First-principles data

According to r2SCAN on r2SCAN+rVV10 geometries, an O atom (bonded to C, and to Hf of the surface) of intact adsorbed Mo(CO)6 on hydroxylated ($\bar{1}$11) surface of monoclinic HfO$_{2}$ (2.3 terminal OH/nm², 2.3 bridging OH/nm², 2.3 H$_{2}$O/nm²) (surface concentration Γ = 0.76 nm⁻²) has a ground-state Bader charge of O of -1.19 e, a net Bader charge of the core-ionized oxygen atom, core-hole charge included of -0.73 e and a gain in QTAIM electron population of the adsorbate due to the core hole (exaggerates the charge transfer) of 0.07.